Calculated properties

Crystal  Case  Method  Remark  Result
SnO2(110) (rutile), hydroxylated, with 4.7 terminal OH/nm² and 4.7 bridging OH/nm²  Ga atom (in C2H5Ga; bonded to C, and to 4 O of the surface) of the adsorbed product of the step O-H* + O-GaEt2* → (O)2GaEt* + C2H6 (earlier: GaEt3 binds at O-H and loses Et as C2H6), 0.78 nm⁻² coverage  r²SCAN+rVV10  the product may have lower forms  length of the Ga–C bond 1.96 Å; smallest r(Ga–O) to a substrate atom 2.04 Å; max. Ga-O bond length (adsorbate-substrate) 2.17 Å; height along the surface normal, measured from the adsorbate-free slab's topmost heavy atom 0.3 Å
Ta(110) (clean surface)  Ga atom (in CH3Ga; bonded to C, and to 3 Ta of the surface) of reacted GaMe3 (split into CH3Ga (on Ta) and 2 × CH3 (on Ta)), 0.81 nm⁻² coverage  r²SCAN+rVV10  other products may be lower  length of the Ga–C bond 1.96 Å; smallest r(Ga–Ta) to a substrate atom 2.67 Å; max. Ga-Ta bond length (adsorbate-substrate) 2.81 Å; height along the surface normal, measured from the adsorbate-free slab's topmost heavy atom 2.1 Å